DFT results

GaPdLiF₆ (P3̄1c, #163) / DFT-r2SCAN / shear modulus: 38.3 GPa / elastic modulus (E): 100 GPa / negative ratio of transverse to axial strain: 0.31 / crystal density: 4.83 g/cc / bulk modulus under hydrostatic loading: 85.5 GPa / universal elastic anisotropy (AU): 1.0
Ag₂Sr₂Ba (P4/mbm, #127) / DFT-r2SCAN / ħω_p (intraband, unscreened): 2.11 eV / lowest principal unscreened plasma frequency: 1.98 eV / ħω of the lowest plasmon: 4.07 eV / photon-energy span of the clear window above the plasmon: 0.00 eV / −ε1/ε2 at 633 nm: 0.49 / fraction of incident sunlight absorbed by an opaque specimen: 38 %
CmPoBr (P4/nmm, #129) / r2SCAN+rVV10 / hole effective mass in the ab plane: 0.22 m₀ / hole effective mass along the c axis: 3.2 m₀
Ga₄Au₄La (P4₂/nmc, #137) / DFT-r2SCAN / maximum ρλ over the transport axes: 23.6 ×10⁻¹⁶ Ω m²
alluaudite-type NaCo₃H₂P₃O₁₂ / r2SCAN+U / B/G: 2.30 / longitudinal wave speed cL: 6.88 km s⁻¹ / shear-wave speed cs: 3.61 km s⁻¹ / Debye sound velocity vD: 4.04 km s⁻¹ / Debye temperature TD: 554 K / glass limit of κ_lat: 1.7 W/(m·K)
Mg2HgZnSe4 (I-42m) / r2SCAN+rVV10 / average partial charge on magnesium by Bader partitioning: 1.65 e / average partial charge on mercury by Bader partitioning: 0.44 e / average partial charge on zinc by Bader partitioning: 0.84 e / average partial charge on selenium by Bader partitioning: -1.14 e
La5InGe2 (I4/mcm) / DFT-r2SCAN / minimum lanthanum–germanium bond distance d_min: 3.06 Å / minimum lanthanum–indium bond distance d_min: 3.53 Å
PdPtGe2 (Pmc21) / DFT-r2SCAN / N(EF): 0.26 per eV per atom